Calculated properties

gas-phase dissociation SnH2(py) → SnH2 + pyridine, py: pyridine | ωB97M-V//ωB97X-D3(BJ) (remark: not checked against measurements) | bond dissociation energy (BDE) at 0 K: 0.91 eV
an O vacancy near the interface of amorphous HfO2 on amorphous InGaZnO4, 0.5 Å into the amorphous InGaZnO4 from interface 2, total charge 0, reaction: the O vacancy + H2 → 2 H on its cations | r²SCAN (remark: one path at one site in one model; the H2 is bound to the site; not checked against measurements) | ETS relative to neutral site + H2(g): 1.19 eV | final-state energy on the reaction path, measured from the unreacted neutral site and isolated H2: 0.56 eV